Calculated properties

1. tetragonal ordered Mg0.2Hg0.8Te (space group I-4m2): RPBE (remark: +5.48 eV on another face) E_ad of C using RPBE 5.19 eV
2. (10-11)-oriented hexagonal Sr3Mg16 surface (space group P6_3/mmc): r2SCAN meta-GGA (remark: on the first side of (10−11), next to Mg and Sr) r2SCAN dissociative adsorption energy of H2 (adjacent fragments) -1.05 eV
3. tetragonal ordered Mg0.5Cd0.5SnP2 (space group I-4): DD-r²SCANH with spin-orbit coupling theoretical bandgap 1.87 eV
4. Sc2TiIr5B2 (space group P4/mbm): r2SCAN meta-GGA magnetization M 0.00 μB per atom
5. orthorhombic V3BO6 (space group Pnma), element: V: PBEsol+U+V (U and V by linear response) highest PBEsol+U+V on-site magnetic moment 1.51 Bohr magnetons
6. cubic HgCr2Se4 (space group Fd-3m): r2SCAN meta-GGA magnetization M 0.86 μB per atom [observed: saturation moment per atom = 0.806 μB (spinel)]
7. hexagonal Hf2Fe3Co (space group P6_3/mmc): r2SCAN meta-GGA magnetization M 1.21 μB per atom
8. orthorhombic SrCaGe (space group Pnma): HSE06 hybrid DFT theoretical smallest valence-to-conduction band separation at the same k-point 0.86 eV
9. triclinic Y2SiO4(CO3) (space group P-1): an optimally tuned hybrid with spin-orbit coupling theoretical bandgap 8.45 eV
10. tetragonal ThNi2Si2 (space group I4/mmm): GGA-PBEsol E_form -0.91 eV per atom
11. c-Zr3N4 (space group I-43d), interstitial Cu atom: the study of a defect (r²SCAN, against HSE06's band edges) mid-gap defect formation energy in the most favourable chemical-potential limit 4.74 eV, interstitial formation energy at mid-gap (elemental reference) 4.74 eV
12. Cs2CdFe(CN)6 (space group Fm-3m): DD-r²SCANH with spin-orbit coupling difference between the lowest direct and fundamental band gaps (E_dir − E_g) in DD-r2SCANH 0.21 eV
13. Sr2GaMoO6 (space group I4/m): r²SCAN+U magnetization M 0.00 μB per atom
14. tetragonal Co2BeB2 (space group P4/mbm): r2SCAN meta-GGA elongation of the equilibrium crystal shape 1, flatness of the Wulff polyhedron 1.3, mean specific surface energy of the Wulff polyhedron 1.95 J m-2, formation energy of a 5 nm nanoparticle -0.148 eV per atom, Wadell sphericity of the Wulff polyhedron 0.88
15. Zn3BeS4 (space group R3m), Sn on S's site: the study of a defect (r²SCAN, against HSE06's band edges) mid-gap defect formation energy in the most favourable chemical-potential limit 2.93 eV
16. LuAlO3 (space group Pnma): r²SCAN+rVV10 E_form -3.68 eV per atom